DFT results

Within r²SCAN, Gd2NiGe2 (C2/m) is found to have a mass density of 8.53 g/cm3, a formation energy with respect to competing phases of -13 meV/atom, a cohesive energy of 4.94 eV atom⁻¹ and a N(EF) of 0.49 per eV per atom.

Within r²SCAN, Cs2SnF6 (cesium hexafluorostannate) (#164) is found to have a mass density of 4.78 g/cm3 and a cohesive energy of 4.12 eV atom⁻¹.

VOF3 (I-4) was studied in r²SCAN, where its mass density equals 3.09 g/cm3 and its cohesive energy equals 4.89 eV atom⁻¹. In experiments on VOF3 (phase not stated), the density is 2.459 g/cm³ (293 K, pycnometry).

Within r²SCAN, Li2Mg4GeAs2 (#156) is found to have a mass density of 3.03 g/cm3, a formation energy with respect to competing phases of 12 meV/atom and a cohesive energy of 2.88 eV atom⁻¹.

BaZrN2 (#129) was studied in r²SCAN, where its mass density equals 5.83 g/cm3, its formation energy with respect to competing phases equals -136 meV/atom and its cohesive energy equals 5.86 eV atom⁻¹.

Within r²SCAN, KCaZr2F11 (#2) is found to have a mass density of 3.15 g/cm3, a formation energy with respect to competing phases of 23 meV/atom and a cohesive energy of 5.58 eV atom⁻¹.

Within r²SCAN+rVV10, Pt4Se3Cl2 (#15) is found to have a mass density of 9.25 g/cm3, a formation energy with respect to competing phases of 26 meV/atom and a cohesive energy of 4.35 eV atom⁻¹.

La3MoN5 (#140) was studied in r²SCAN, where its mass density equals 6.85 g/cm3, its formation energy with respect to competing phases equals 9 meV/atom and its cohesive energy equals 5.99 eV atom⁻¹.

K2PtO2 (#71) was studied in r²SCAN+rVV10, where its mass density equals 6.31 g/cm3, its formation energy with respect to competing phases equals -50 meV/atom and its cohesive energy equals 3.98 eV atom⁻¹.

Within r²SCAN, Ba3TaVO8 (#147) is found to have a mass density of 6.15 g/cm3, a formation energy with respect to competing phases of 11 meV/atom and a cohesive energy of 6.37 eV atom⁻¹.

Within r²SCAN, SrCd2In2 (#139) is found to have a mass density of 6.56 g/cm3, a cohesive energy of 2.13 eV atom⁻¹ and a N(EF) of 0.39 per eV per atom.

Within r²SCAN, V2H (divanadium hydride) (#115) is found to have a mass density of 5.88 g/cm3, a cohesive energy of 4.04 eV atom⁻¹ and a N(EF) of 0.69 per eV per atom.

Within r²SCAN, Lu2NbO5(OH) (#1) is found to have a mass density of 7.43 g/cm3, a formation energy with respect to competing phases of 45 meV/atom and a cohesive energy of 6.59 eV atom⁻¹.

PrCo4Ni (#187) was studied in r²SCAN, where its mass density equals 8.40 g/cm3, its formation energy with respect to competing phases equals 82 meV/atom and its N(EF) equals 0.63 per eV per atom.

Within r²SCAN+rVV10, NaSnN (#186) is found to have a mass density of 5.01 g/cm3 and a cohesive energy of 3.36 eV atom⁻¹.

ScPtIn (P-62m) was studied in GGA-PBE, where its mass density equals 9.91 g/cm3, its formation energy with respect to competing phases equals -37 meV/atom, its cohesive energy equals 4.90 eV atom⁻¹ and its N(EF) equals 0.83 per eV per atom.

Within r²SCAN, MnCrO3 (#204) is found to have a mass density of 5.28 g/cm3, a cohesive energy of 5.22 eV atom⁻¹ and a N(EF) of 0.41 per eV per atom.

Bi3TaO7 (P-1) was studied in r²SCAN, where its mass density equals 9.30 g/cm3, its formation energy with respect to competing phases equals -3 meV/atom and its cohesive energy equals 5.07 eV atom⁻¹. Experimentally, Bi3TaO7 (phase not stated) has a density of 9.327 g/cm³ (from XRD lattice parameters).

Within r²SCAN, K2AgCuF6 (#127) is found to have a mass density of 4.05 g/cm3, a formation energy with respect to competing phases of 26 meV/atom, a cohesive energy of 3.59 eV atom⁻¹ and a N(EF) of 0.23 per eV per atom.

Within r²SCAN, La2Pd3Cu14 (#166) is found to have a mass density of 8.78 g/cm3, a cohesive energy of 4.11 eV atom⁻¹ and a N(EF) of 0.33 per eV per atom.

Within r²SCAN, CuMnWO6 (#4) is found to have a mass density of 7.14 g/cm3 and a cohesive energy of 5.39 eV atom⁻¹.

ThNI (Pmmn) was studied in r²SCAN+rVV10, where its mass density equals 6.87 g/cm3, its formation energy with respect to competing phases equals 163 meV/atom and its cohesive energy equals 6.10 eV atom⁻¹.

Within r²SCAN, CaAg (P63/mmc) is found to have a mass density of 4.32 g/cm3, a cohesive energy of 2.69 eV atom⁻¹ and a N(EF) of 0.671 per eV per atom.

Na3P7 (trisodium heptaphosphide) (#161) was studied in r²SCAN+rVV10, where its mass density equals 2.05 g/cm3, its formation energy with respect to competing phases equals 24 meV/atom and its cohesive energy equals 3.18 eV atom⁻¹.